Within RPBE, C at the asymmetric 52.2° grain boundary (3 -4 0)/(2 -11 10) (Σ75) in fcc Ir (minimum-energy arrangement found, solute density 3.61 atoms nm⁻²) (remark: not checked against measurements) is found to have a per-solute average segregation energy vs. the ground-state site in bulk Ir, negative if bound of -1.69 eV.